YAl3B2N6 [#8]; rev-vdW-DF2 (remark: doubtful); average electron effective mass 1.27 mₑ
ScInN2 [R-3m]; GGA-PBE; average electron effective mass 0.73 mₑ
GeSiO4 [#4], biaxially strained by +1.6% in the (001) plane; revPBE+D3(BJ); average electron effective mass 0.66 mₑ
ZnCdGeSiO6 [R3], +3% uniaxial strain along [0001]; r²SCAN; average electron effective mass 0.28 mₑ
Mg2Zn3O5 [#160], ε_[0001] = -2%, uniaxial; mBJ; average electron effective mass 0.39 mₑ
hexagonal diamond elemental silicon [#194], biaxially strained by +3% in the (0001) plane; optB86b-vdW; average electron effective mass 0.29 mₑ [experiment: unstrained Si (phase not stated): electron mass = 0.19 m_e (lowest value of the anisotropic mass)]
hafnium zirconate [#166]; r²SCAN; average electron effective mass 0.93 mₑ
BST 50/50 [#8], +1.5% shear deformation between [100] and [010]; WC; average electron effective mass 0.61 mₑ
molybdenum(IV) selenide, ultrathin sheet; LDA (remark: doubtful); average electron effective mass 0.55 mₑ
Ba2SrTi3O9 [#8]; rSCAN; average electron effective mass 0.92 mₑ
Pb3SnTi2O9 [#8], uniaxial ε_[010] = +1%, ε_⊥ = 0; r²SCAN+SOC (remark: doubtful); average electron effective mass 1.42 mₑ
RbLi6BiO6 [#166], fixed KLi6BiO6 cell; mBJ; average electron effective mass 0.64 mₑ